Simulation summary

We ran scalar-relativistic r2SCAN on an isolated pair of neutral He and V atoms (lowest electronic state found, classical scattering by the repulsive part of the potential, He striking V at rest, by laboratory energy) (remark: not checked against measurements) and found that its elastic stopping cross section at 108 eV is 18.0 eV Å², its elastic stopping cross section at 324 eV is 25.1 eV Å², its elastic stopping cross section at 1079 eV is 31.7 eV Å² and its elastic stopping cross section at 3236 eV is 30.5 eV Å².
We ran ωB97M-V//r2SCAN+rVV10 on the reaction O-H* + SiMe3Cl → O-SiMe3* + HCl (first ligand exchange) on α-cristobalite SiO2(101) with 4.9 single silanols per nm² (1.63 nm² cell) (remark: r2SCAN+rVV10 missed its lab check on barriers) and found that its barrier height referenced to the adsorbed state is 1.05 eV, its energy of the transition state above the separated reactants is 0.47 eV, its reverse reaction barrier relative to the adsorbed product state is 1.01 eV and its energetic span of the reaction path, desorption included (largest rise from any state to a later one) is 1.05 eV.
We ran PBEsol on HSE06 geometries on a Ruᵢ center in Si (charge +1, spin 1/2, about D2d symmetry, nucleus: Si with 4 Si at 2.35 Å, 5.95 Å from the atom with the most spin, mean of 4 alike) (remark: the isotropic part lacks core polarization) and found that its ²⁹Si isotropic hyperfine coupling constant is -6.44 MHz and its anisotropic part b of the silicon-29 hyperfine interaction (where A∥ = a + 2b) is -0.87 MHz.
We ran PBEsol ΔSCF on r2SCAN+rVV10 geometries on a surface Ru atom (bonded to 9 Ru, and to C and Si of the adsorbate; 0.1 Å above the adsorbate-free surface's top heavy atom) beside reacted SiMe3Cl (split into C3H9Si (on Ru) and Cl (on Ru)) on uncovered (0001) face of ruthenium (0.99 nm⁻² coverage) (remark: its lab check passed, but had no case like this; other products may be lower) and found that its Fermi-referenced Ru 3d5/2 XPS binding energy calibrated to a single measured peak is 279.77 eV and its ruthenium 3d5/2 core-electron binding energy shift (ΔCEBE) from the same level in the substrate is -0.23 eV.
We ran DFT-r2SCAN on a Cuᵢ center in tetragonal BaTiO₃ (remark: the perfect host is probably unstable at 0 K; the spin is unsure; a lower state may be missing) and found that its number of unpaired electrons per defect of charge +3 is 0.0, its number of unpaired electrons per defect of charge +2 is 1, its number of unpaired electrons per defect of charge +1 is 0.0 and its local magnetic moment on the Cu atom in charge state +2, within its PAW sphere is 0.53 μ_B.
We ran r2SCAN + harmonic transition-state theory on an O vacancy near the interface of amorphous HfO2 on amorphous Al2O3 (0.9 Å into the amorphous HfO2 from interface 1, total charge +2, reaction: H in the O vacancy + H on a nearby anion → the vacancy + H2) (remark: one path at one site in one model; may include a change elsewhere in the stack; only H's modes are counted, with one too many at the saddle; no tunnelling; not checked against measurements) and found that its factor by which the forward reaction is faster with hydrogen than with deuterium at 125 °C is 2.1 and its factor by which the forward reaction is faster with hydrogen than with deuterium at 400 °C is 1.4.
We ran HSE06 on r2SCAN geometries on an O atom (bonded to 3 In and 1 Ga at 2.05 to 2.55 Å) in a-InGaZnO (In:Ga:Zn = 3:1:1) (defect-free, melt-quenched sample 2) (remark: such values missed their lab check; a learned potential made the glass) and found that its ¹⁷O quadrupole coupling constant (C_Q) is -1.52 MHz.
When the O-site F dopant in amorphous InGaZnO (In/Ga/Zn = 1/3/6) (oxygen position formerly bound to gallium at 1.87 and 1.92 Å, zinc at 2.02 Å and indium at 2.42 Å, Fermi level at the bottom of the conduction band, relative to half a molecule each of F₂ and O₂) is calculated with DFT-HSE06 (remark: a learned potential made the glass; not checked against measurements; one site in one model; may include the glass's own relaxation), the energy of formation for charge state +1 is -0.20 eV.